bare Mo(110), C atom (bonded to 2 H and 2 C; one of 2 alike) of intact adsorbed (benzene)(1,3-cyclohexadiene)ruthenium, coverage 0.89 per nm² / PBEsol ΔSCF on r2SCAN+rVV10 geometries (remark: its lab check passed, but had no case like this; partly dissociated, with a bond stretched by over 18%; the hole is probably overscreened in this small cell; a charge-transfer final state, so the main line may lie higher) / BE(C 1s) relative to the Fermi edge with single-line experimental calibration 285.51 eV
clean RuAl(110) slab, C atom (bonded to 3 H and N; one of 6 alike) of intact adsorbed ZrCp(NMe2)3, surface coverage 1.00 nm⁻² / RPBE ΔSCF on r2SCAN+rVV10 geometries (remark: its lab check passed, but had no case like this) / BE(C 1s) relative to the Fermi edge with single-line experimental calibration 285.47 eV
bare Ru(0001), C atom (in C14H17Ru; bonded to 2 H and C, and to 2 Ru of the surface) of the adsorbed product of the step Ru(EtCp)2 → C14H17Ru* + H* (Ru(EtCp)2 dissociates at a C-H bond of an ethyl's CH3), coverage 0.99 per nm² / PBEsol ΔSCF on r2SCAN+rVV10 geometries (remark: its lab check passed, but had no case like this; the product may have lower forms) / BE(C 1s) relative to the Fermi edge with single-line experimental calibration 284.38 eV
Si0.5Ge0.5(100)-(2×1) with the dangling bond of every dimer atom saturated by one H, C atom (in C5H9O2; bonded to H and 2 C) of reacted acetylacetone (enol) (turned into C5H9O2 (with H from the slab, on Si)), surface coverage 0.82 nm⁻² / PBEsol ΔSCF on r2SCAN+rVV10 geometries (remark: one random arrangement of the alloy; other products may be lower) / C 1s XPS peak position on a binding-energy scale zeroed at the adsorbate-free surface's vacuum level and calibrated with one measured line 288.41 eV
O-covered Ir(111) (0.25 ML, fcc sites, 2×2), C atom (in C6H15O3Si; bonded to 3 H and C; 5.3 Å above the adsorbate-free surface's top heavy atom; one of 2 alike) of reacted Si(OEt)4 (split into C6H15O3Si (on Ir and O) and C2H5O (on Ir)), surface coverage 0.98 nm⁻² / RPBE ΔSCF on r2SCAN+rVV10 geometries (remark: its lab check passed, but had no case like this; other products may be lower; the hole is probably overscreened in this small cell; a charge-transfer final state, so the main line may lie higher) / BE(C 1s) relative to the Fermi edge with single-line experimental calibration 285.30 eV
amorphous SiO2 with 4.1 OH groups/nm², C atom (in a molecule with no bond to the surface; bonded to 3 H and N; one of 8 alike) of intact adsorbed Mo(NMe2)4, surface coverage 0.69 nm⁻² / HSE06 ΔSCF on r2SCAN+rVV10 geometries (remark: its lab check passed, but had no case like this; one small patch, and a learned potential made the glass; the surface is metastable, as it has a lower form; at best metastable, as a reacted form is lower) / C 1s XPS peak position on a binding-energy scale zeroed at the adsorbate-free surface's vacuum level and calibrated with one measured line 290.93 eV
(-111)-oriented monoclinic HfO2 after surface hydroxylation (2.3 × 10¹⁴ terminal and 2.3 × 10¹⁴ bridging OH groups/cm²), C atom (bonded to 3 H and C) of intact adsorbed EtCOOH, surface coverage 0.76 nm⁻² / PBEsol ΔSCF on r2SCAN+rVV10 geometries (remark: its lab check passed, but had no case like this; at best metastable, as a reacted form is lower) / C 1s XPS peak position on a binding-energy scale zeroed at the adsorbate-free surface's vacuum level and calibrated with one measured line 290.31 eV
clean (100) surface of silicon with p(2×2) ordering of buckled dimers, C atom (bonded to 2 H, C and S) of intact adsorbed EtSH, surface coverage 0.85 nm⁻² / HSE06 ΔSCF on r2SCAN+rVV10 geometries (remark: its lab check passed, but had no case like this; at best metastable, as a reacted form is lower; less sure, as electrons probably drifted into a level that the hole pulls down) / C 1s XPS peak position on a binding-energy scale zeroed at the adsorbate-free surface's vacuum level and calibrated with one measured line 290.82 eV
clean (001) face of TiSi2 in the C54 structure, C atom (bonded to 3 H and Si; one of 2 alike) of intact adsorbed SiMe2(NMe2)2, surface coverage 0.64 nm⁻² / RPBE ΔSCF on r2SCAN+rVV10 geometries (remark: its lab check passed, but had no case like this; the thin slab distorts; the surface is metastable, as it has a lower form; the hole is probably overscreened in this small cell) / BE(C 1s) relative to the Fermi edge with single-line experimental calibration 285.12 eV
clean NiAl(110) slab, C atom (in a molecule with no bond to the surface; bonded to 2 H and 2 C; one of 2 alike) of intact adsorbed Ru(EtCp)2, surface coverage 1.08 nm⁻² / RPBE ΔSCF on r2SCAN+rVV10 geometries (remark: its lab check passed, but had no case like this; the hole is probably overscreened in this small cell) / BE(C 1s) relative to the Fermi edge with single-line experimental calibration 285.34 eV
bare Cu(111), C atom (bonded to 3 H and N; one of 6 alike) of intact adsorbed SiH(NMe2)3, coverage 1.14 per nm² / r2SCAN ΔSCF on r2SCAN+rVV10 geometries (remark: its lab check passed, but had no case like this) / BE(C 1s) relative to the Fermi edge with single-line experimental calibration 285.60 eV
gaseous N,N'-diisopropyl-N'',N''-dimethylguanidine (Hguan), C atom (bonded to 3 H and C; C-C 1.53 Å; one of 2 alike), free gas-phase molecule / RPBE ΔSCF on r2SCAN+rVV10 geometries / C 1s XPS binding energy on the vacuum scale with single-line experimental calibration 290.30 eV / XPS chemical shift of C 1s vs. C bonded to 4 H in CH4(g) -0.54 eV
hydroxylated anatase TiO2(001), with 4.7 terminal OH per nm², C atom (in C4H13N2OTi; bonded to 3 H and N; one of 4 alike) of the adsorbed product of the step O-Ti(NMe2)3* + H2O → O-Ti(NMe2)2(OH)* + HNMe2 (earlier: Ti(NMe2)4 binds at O-H and loses NMe2 as HNMe2), coverage 0.78 per nm² / HSE06 ΔSCF on r2SCAN+rVV10 geometries (remark: its lab check passed, but had no case like this; the real surface's full reconstruction is left out; the product may have lower forms) / C 1s XPS peak position on a binding-energy scale zeroed at the adsorbate-free surface's vacuum level and calibrated with one measured line 290.82 eV
hydroxylated monoclinic ZrO2(-111) surface (4.5 bridging OH/nm²), C atom (bonded to 3 H and N; one of 4 alike) of intact adsorbed SiMe2(NMe2)2, surface coverage 0.75 nm⁻² / HSE06 ΔSCF on r2SCAN+rVV10 geometries (remark: its lab check passed, but had no case like this; a bond of the surface opens) / C 1s XPS peak position on a binding-energy scale zeroed at the adsorbate-free surface's vacuum level and calibrated with one measured line 290.47 eV
gaseous di-sec-butylamine (HNsBu2), C atom (bonded to 3 H and C; the 3rd highest in binding energy of 3 such; one of 2 alike), free gas-phase molecule / PBEsol ΔSCF on r2SCAN+rVV10 geometries / C 1s XPS binding energy on the vacuum scale with single-line experimental calibration 290.13 eV / XPS chemical shift of C 1s vs. C bonded to 4 H in CH4(g) -0.71 eV
pristine NiSi(010) in the Pnma setting with b as the smallest lattice parameter, C atom (bonded to O and 2 C, and to Si of the surface) of intact adsorbed hexafluoroacetylacetone (enol), surface coverage 0.89 nm⁻² / RPBE ΔSCF on r2SCAN+rVV10 geometries (remark: its lab check passed, but had no case like this; the thin slab distorts; the surface is metastable, as it has a lower form) / BE(C 1s) relative to the Fermi edge with single-line experimental calibration 286.44 eV
a-Si3N4 surface at coverages of 4.3 nm⁻² for NH2 and 4.3 nm⁻² for NH, C atom (bonded to H, O and C, and to N of the surface) of intact adsorbed MeCHO, surface coverage 0.86 nm⁻² / PBEsol ΔSCF on r2SCAN+rVV10 geometries (remark: its lab check passed, but had no case like this; one small patch, and a learned potential made the glass; the surface is metastable, as it has a lower form; at best metastable, as a reacted form is lower) / C 1s XPS peak position on a binding-energy scale zeroed at the adsorbate-free surface's vacuum level and calibrated with one measured line 291.06 eV
hydroxylated α-Al2O3(0001) (15.3 bridging OH/nm²), C atom (in C12H30HfN3; bonded to 2 H, N and C; one of 6 alike) of the adsorbed product of the step O-H* + Hf(NEt2)4 → O-Hf(NEt2)3* + HNEt2, surface coverage 0.73 nm⁻² / HSE06 ΔSCF on r2SCAN+rVV10 geometries (remark: its lab check passed, but had no case like this; the product may have lower forms) / C 1s XPS peak position on a binding-energy scale zeroed at the adsorbate-free surface's vacuum level and calibrated with one measured line 289.19 eV
gaseous tetramethoxysilane (Si(OMe)4), C atom (bonded to 3 H and O; one of 4 alike), isolated molecule / RPBE ΔSCF on r2SCAN+rVV10 geometries / C 1s XPS binding energy on the vacuum scale with single-line experimental calibration 292.13 eV / XPS chemical shift of C 1s vs. C bonded to 4 H in CH4(g) 1.28 eV
gaseous bis(1-dimethylamino-2-methyl-2-propoxo)tin (Sn(dmamp)2), C atom (bonded to 3 H and N; one of 4 alike), free gas-phase molecule / PBEsol ΔSCF on r2SCAN+rVV10 geometries / C 1s XPS binding energy on the vacuum scale with single-line experimental calibration 290.93 eV / XPS chemical shift of C 1s vs. C bonded to 4 H in CH4(g) 0.09 eV
pristine cobalt (0001) substrate, C atom (in C2H5; bonded to 2 H and C, and to 3 Co of the surface) of reacted AlEt3 (split into C4H10Al (on Co) and C2H5 (on Co)), surface coverage 1.19 nm⁻² / r2SCAN ΔSCF on r2SCAN+rVV10 geometries (remark: its lab check passed, but had no case like this; other products may be lower) / BE(C 1s) relative to the Fermi edge with single-line experimental calibration 284.09 eV
monoclinic HfO2(010) slab contacted on both sides by TiN(001), with a surplus of 3.7 O atoms nm⁻², added C atom (bonded to 5 Ti at 2.08 to 2.13 Å; in the electrode's outer plane) at C on N's site (in the electrode's outer plane) in a stack / r2SCAN ΔSCF (remark: atoms' shifts narrowly missed their lab check; one small model of the interface; the oxide's binding energies are probably too high) / C 1s XPS peak position in binding energy (EF = 0, calibrated to one measured peak) 281.88 eV
pristine rhodium (111) substrate, C atom (bonded to 2 C and 2 Co) of intact adsorbed dicobalt hexacarbonyl tert-butylacetylene, surface coverage 1.01 nm⁻² / r2SCAN ΔSCF on r2SCAN+rVV10 geometries (remark: its lab check passed, but had no case like this; at best metastable, as a reacted form is lower) / BE(C 1s) relative to the Fermi edge with single-line experimental calibration 283.70 eV
gaseous ethanethiol (EtSH), C atom (bonded to 2 H, C and S), free gas-phase molecule / r2SCAN ΔSCF on r2SCAN+rVV10 geometries / C 1s XPS binding energy on the vacuum scale with single-line experimental calibration 291.54 eV / XPS chemical shift of C 1s vs. C bonded to 4 H in CH4(g) 0.70 eV / initial-state term of ΔEB(C 1s) relative to C attached to 4 H in CH4 gas 1.58 eV / core-hole screening part of the C 1s CLS relative to C coordinated to 4 H in an isolated CH4 molecule -0.88 eV
pristine tungsten (110) substrate, C atom (bonded to 3 H and C) of intact adsorbed acetic acid, surface coverage 0.88 nm⁻² / r2SCAN ΔSCF on r2SCAN+rVV10 geometries (remark: its lab check passed, but had no case like this; at best metastable, as a reacted form is lower) / BE(C 1s) relative to the Fermi edge with single-line experimental calibration 284.82 eV
clean TiN(100) slab, C atom (in C3H9Si; bonded to 3 H and Si, and to Ti of the surface) of reacted SiMe3Cl (split into C3H9Si (on N and Ti) and Cl (on Ti)), surface coverage 0.86 nm⁻² / RPBE ΔSCF on r2SCAN+rVV10 geometries (remark: its lab check passed, but had no case like this; other products may be lower) / BE(C 1s) relative to the Fermi edge with single-line experimental calibration 285.05 eV
gaseous 1-isopropylcyclopentadiene (iPrCpH), C atom (bonded to 3 H and C; one of 2 alike), free gas-phase molecule / HSE06 ΔSCF on r2SCAN+rVV10 geometries / C 1s XPS binding energy on the vacuum scale with single-line experimental calibration 290.35 eV / XPS chemical shift of C 1s vs. C bonded to 4 H in CH4(g) -0.49 eV
bare AlN(10-10), C atom (in C4H12NSi; bonded to 3 H and Si; one of 2 alike) of reacted SiMe3(NMe2) (split into C4H12NSi (on Al and N) and CH3 (on Al)), coverage 1.08 per nm² / HSE06 ΔSCF on r2SCAN+rVV10 geometries (remark: its lab check passed, but had no case like this; other products may be lower) / C 1s XPS peak position on a binding-energy scale zeroed at the adsorbate-free surface's vacuum level and calibrated with one measured line 289.18 eV
bare CoSi2(111) slab whose topmost trilayer is Si–Co–Si, C atom (in C4CoO4; bonded to O and Co; C-O 1.14 Å, C-Co 1.79 Å; one of 2 alike) of reacted Co2(CO)8 (split into 2 × C4CoO4 (on Co and Si)), surface coverage 0.91 nm⁻² / PBEsol ΔSCF on r2SCAN+rVV10 geometries (remark: its lab check passed, but had no case like this; other products may be lower) / BE(C 1s) relative to the Fermi edge with single-line experimental calibration 286.19 eV
gaseous (bis(trimethylsilyl)amido)diethylindium (InEt2(hmds)), C atom (bonded to 3 H and Si; C-Si 1.88 Å; one of 4 alike), isolated molecule / RPBE ΔSCF on r2SCAN+rVV10 geometries (remark: its lab check passed, but lacked some of these elements) / C 1s XPS binding energy on the vacuum scale with single-line experimental calibration 289.22 eV / XPS chemical shift of C 1s vs. C bonded to 4 H in CH4(g) -1.62 eV